Simulation summary

| formula | symmetry | system | method | remark | result |
|---|---|---|---|---|---|
| Pt$_{4}$CsSi$_{4}$(110) surface | I4/m, #87 | - | RPBE | - | E$_{ad}$ of H using RPBE -0.67 eV |
| Bi$_{2}$Ni$_{2}$CoS$_{2}$(101) surface | I2$_{1}$2$_{1}$2$_{1}$, #24 | - | RPBE | - | E$_{ad}$ of H using RPBE -0.40 eV |
| ZrSc$_{5}$Ge$_{3}$Se$_{3}$ | Cm, #8 | - | RPBE | - | E$_{ad}$ of H using RPBE 0.25 eV |
| half-Heusler SnNiTi(110) surface | F-43m, #216 | - | RPBE | - | E$_{ad}$ of H using RPBE -0.73 eV |
| Ti3WGe4Sb2Te2 | P4mm | (001) surface, slab: large | RPBE | - | E$_{ad}$ of H using RPBE -0.13 eV; RPBE adsorption energy of OH 0.40 eV; RPBE adsorption energy of H relative to that of OH -0.52 eV |
| Cd$_{11}$La | I4$_{1}$/amd, #141 | slab: large | RPBE | relaxed again to a volume 9% larger than its try's | E$_{ad}$ of H using RPBE 0.02 eV; RPBE adsorption energy of CO -0.54 eV; RPBE adsorption energy of H relative to that of CO 0.56 eV |
| Al$_{2}$Pd$_{3}$Ba(0001) surface | P6/mmm, #191 | - | RPBE | - | E$_{ad}$ of H using RPBE -0.20 eV |
| SnPt$_{2}$NiSb$_{2}$(10-10) surface | P6$_{3}$/mmc, #194 | - | RPBE | - | E$_{ad}$ of H using RPBE -0.18 eV; E$_{ad}$ of S using RPBE -0.22 eV; hydrogen adsorption energy minus sulfur adsorption energy calculated with the RPBE functional 0.05 eV |
| Pt$_{6}$MoNb(112) surface | P4/mmm, #123 | slab: large | RPBE | - | E$_{ad}$ of H using RPBE -0.26 eV; E$_{ad}$ of S using RPBE -1.80 eV; hydrogen adsorption energy minus sulfur adsorption energy calculated with the RPBE functional 1.55 eV |
| SrLa2Y5NiBi6S2 | R3m | (10-116) surface | RPBE | - | E$_{ad}$ of H using RPBE -0.14 eV |
| LiMn5N6 | C2/m | (10-1) surface, slab: large | RPBE | - | E$_{ad}$ of H using RPBE -0.67 eV |
| Ga$_{5}$IrReSi | C2/m, #12 | slab: large | RPBE | - | E$_{ad}$ of H using RPBE -0.59 eV; E$_{ad}$ of S using RPBE -1.28 eV; hydrogen adsorption energy minus sulfur adsorption energy calculated with the RPBE functional 0.69 eV |